We ran r2SCAN+rVV10 on a Cl atom (bonded to Zr, and to Al of the surface; one of 2 alike) of intact adsorbed ZrCl4 on clean a-Al2O3 slab (θ = 0.90 nm⁻²) (remark: one small patch, and a learned potential made the glass; at best metastable, as a reacted form is lower) and found that its bonded Cl–Zr distance is 2.60 Å, its Cl–Al bond length to the surface is 2.33 Å and its vertical position with respect to the top non-H surface atom prior to adsorption is 1.3 Å.